{"formula": "bixbyite In2O3", "sg": "Ia-3, cubic", "case": "Ca-on-In substitution (Ca_{In}), In site with C2 symmetry, charge state -1", "xc": "HSE06 hybrid DFT", "Ca self-force constant along the softest principal axis [eV/Å²]": 9.0, "middle eigenvalue of the on-site force-constant matrix of Ca [eV/Å²]": 11.7, "largest eigenvalue of the on-site force-constant matrix of Ca [eV/Å²]": 13.6}